Calculated properties

tetragonal Pb (space group I41/amd) was studied in MS2, where its density of states within about 0.4 eV of the Fermi level equals 0.549 states/eV per atom.
Within vdW-DF-cx, tetragonal Rh2PtIn (space group I4/mmm) is found to have a density of states within about 0.4 eV of the Fermi level of 1.108 states/eV per atom.
A neutral Te vacancy (V_{Te}) in cubic Ca3NTe (space group Pm-3m) (40-atom cell) was studied in LAK, where its density of states within about 0.4 eV of the Fermi level equals 0.337 states/eV per atom.
Sc2Cu4Ni2Ge (space group C2/m) was studied in OFR2, where its density of states within about 0.4 eV of the Fermi level equals 0.516 states/eV per atom.
A substitutional Zn impurity at the Ga site (Zn_{Ga}) in tetragonal BaPd3Ga4 (space group P4/mmm) (1 in 16) was studied in r2SCAN meta-GGA, where its density of states within about 0.4 eV of the Fermi level equals 0.420 states/eV per atom.
Within r2SCAN meta-GGA, I substituting for Te (next to 3 Cu and 1 Sn) in Cu2SnTe3 (space group Cm) (1 in 15) is found to have a density of states within about 0.4 eV of the Fermi level of 0.246 states/eV per atom.
Within HSE06 hybrid DFT, rhombohedral IrNi (space group R-3m) is found to have a density of states within about 0.4 eV of the Fermi level of 0.805 states/eV per atom.
A substitutional Br impurity at the Te site (Br_{Te}) (site 1 of 4) in trigonal Sn5Te7 (space group P-3m1) (1 in 21) was studied in rVV10, where its density of states within about 0.4 eV of the Fermi level equals 0.585 states/eV per atom.
Within r²SCAN+SOC, trigonal Y3Sc3RuBi2 (space group P31m) is found to have a density of states within about 0.4 eV of the Fermi level of 0.869 states/eV per atom.
Within DFT-LDA, a neutral Ga vacancy (V_{Ga}) (site 1 of 4) in monoclinic La2AgGa10 (space group C2/m) (26-atom cell) (remark: doubtful: the k-mesh, or the interpolation on it, may be too coarse) is found to have a density of states within about 0.4 eV of the Fermi level of 0.324 states/eV per atom.
trigonal Pt2AgTe3 (space group P-3m1) was studied in OFR2, where its density of states within about 0.4 eV of the Fermi level equals 0.338 states/eV per atom.
A substitutional Zr impurity at the Y site (Zr_{Y}) (site 2 of 2) in monoclinic Y3SnTe2 (space group C2/m) (1 in 15) was studied in HSE12s, where its density of states within about 0.4 eV of the Fermi level equals 0.330 states/eV per atom.
Within HSE06 hybrid DFT, Sc3Ga (space group Pm-3m) is found to have a density of states within about 0.4 eV of the Fermi level of 1.157 states/eV per atom.
Within r2SCAN meta-GGA, ThSi2-type YSi2 (space group I41/amd) is found to have a density of states within about 0.4 eV of the Fermi level of 0.397 states/eV per atom.
tetragonal U2Cu2As3O (space group P4/nmm) was studied in SOGGA, where its density of states within about 0.4 eV of the Fermi level equals 1.345 states/eV per atom, its spin polarisation near the Fermi level equals 80.56 % and its largest spin moment on one atom equals 2.115 μB.
Within r2SCAN meta-GGA, a neutral B vacancy (V_{B}) in cubic MgRh3B (space group Pm-3m) (35-atom cell) is found to have a density of states within about 0.4 eV of the Fermi level of 0.814 states/eV per atom.
A neutral Sc vacancy (V_{Sc}) (4-fold site) in orthorhombic Sc4S3 (space group Cmmm) (28-atom cell) was studied in HSE06 hybrid DFT, where its density of states within about 0.4 eV of the Fermi level equals 0.412 states/eV per atom.
A substitutional As impurity at the P site (As_{P}) in monoclinic W3P (space group C2) (1 in 8) was studied in DFT-LDA, where its density of states within about 0.4 eV of the Fermi level equals 0.613 states/eV per atom.
A substitutional Ga impurity at the Zn site (Ga_{Zn}) (next to 7 Ag, 2 Au and 3 Zn) in monoclinic Au2Ag5Zn4 (space group C2/m) (1 in 12) was studied in r2SCAN meta-GGA, where its density of states within about 0.4 eV of the Fermi level equals 0.223 states/eV per atom.
Within HSE06 hybrid DFT, a neutral H interstitial (H_{i}) in trigonal Ag3In7Sn2 (space group P3m1) (36-atom cell) is found to have a density of states within about 0.4 eV of the Fermi level of 0.333 states/eV per atom.
tetragonal IrNi6Cu (space group P4/mmm) was studied in DFT (PBEsol), where its density of states within about 0.4 eV of the Fermi level equals 1.515 states/eV per atom, its spin polarisation near the Fermi level equals -18.92 % and its largest spin moment on one atom equals 0.426 μB.
Within HISS, monoclinic Cu2HgSnSe2Te2 (space group C2) is found to have a density of states within about 0.4 eV of the Fermi level of 0.013 states/eV per atom.
ZrGa2-type TiAl2 was studied in HSE06 hybrid DFT, where its density of states within about 0.4 eV of the Fermi level equals 0.344 states/eV per atom.
Within r²SCAN+D3(BJ), a neutral Te vacancy (site 5 of 7) in HfZr3SeTe7 (space group Pm) (24-atom cell) is found to have a density of states within about 0.4 eV of the Fermi level of 0.393 states/eV per atom.